InAl3P2Sb2 in P3m1, (11-20) surface, 8.3 Å film
functional: LDA
ionization potential: 5.28 eV

CdHgTe2, (001) film, about 12 Å thick (on the ordered crystal's own axes), with Se for the outermost Te
functional: HSE12s
ionization potential: 5.29 eV

Rb₅Cl₄I in C2/m, (010) facet, thickness t = 9.4 Å
functional: HSE
ionization potential: 5.94 eV

SnGeSSe3 in P21/m, sheet, 1 layer
functional: r2SCAN+D3(BJ)-ATM
ionization potential: 6.17 eV

cadmium mercury zinc telluride (CdHg₂Zn₂Te₅) in R3m, (010) facet, thickness t = 4.5 Å
functional: GGA-PBEsol
ionization potential: 5.24 eV

InSbSe₃, Pb on the In site (Pb_In) in a sheet, 14.3% Pb doping
functional: r²SCAN
remark: doubtful
ionization potential: 5.48 eV

barium bismuth fluoride (BaBi₂F₁₂) in P1̄, 2D slab, thickness of 2 layers
functional: r2SCAN+D4
ionization potential: 11.09 eV

KCN₆O₂ in P1̄, (010) facet, thickness t = 12.1 Å
functional: HISS
ionization potential: 8.07 eV

Al₂SiTe in I4̄2d, (110) facet, thickness t = 18.9 Å
functional: HSE
ionization potential: 5.33 eV

CaBiO3 in P21/c, (010) surface, 12.0 Å film
functional: HISS
ionization potential: 6.46 eV

francium silver gold chloride (Fr₂AgAuCl₆) in I4/mmm, (100) facet, thickness t = 3.6 Å
functional: HSE
ionization potential: 7.04 eV

Cs₂NaFeCl₆ double perovskite in Fm3̄m, (110) facet, thickness t = 10.9 Å
functional: HISS
ionization potential: 8.02 eV

KCuS in Pnma, (001) surface, 9.3 Å film
functional: HSE
ionization potential: 4.48 eV

GaAl2N3 in I-4m2, (100) surface, 9.4 Å film
functional: TM
ionization potential: 5.67 eV

scandium tungsten nitride (ScWN₃) in P2₁/m, (010) facet, thickness t = 3.5 Å
functional: HSE
ionization potential: 4.95 eV

Ca-Au-Bi compound Ca₂AuBi in Fm3̄m, (110) facet, thickness t = 5.3 Å
functional: HSE
ionization potential: 3.34 eV

Cd₄S₃Te in Cm, (010) facet, thickness t = 6.4 Å
functional: HISS+SOC
ionization potential: 6.50 eV

PtSeTe in P3m1, (112̄0) facet, thickness t = 3.9 Å
functional: GGA-PBEsol
ionization potential: 4.19 eV

FrZnAs in P-6m2, (11-20) surface, 4.2 Å film
functional: GGA-PBEsol
ionization potential: 3.05 eV

LaYGeSe in R3m, (112̄0) facet, thickness t = 4.2 Å
functional: HSE12s
ionization potential: 3.73 eV

Ag₂CdSiS₂Se₂ in Fmm2, (110) facet, thickness t = 8.5 Å
functional: r²SCAN
ionization potential: 5.79 eV

InSb₃Se₆ in P2₁/m, (010) facet, thickness t = 4.1 Å
functional: GGA-PBEsol
ionization potential: 5.09 eV

Cs₂Ga₂As₂O in C2/m, (110) facet, thickness t = 11.4 Å
functional: LDA
ionization potential: 3.04 eV

Al₂BAs₃, (010)-oriented film, thickness t ≈ 11 Å (ordered-cell indices), P substitution at the outermost As sites
functional: PBEsol+D3
ionization potential: 4.70 eV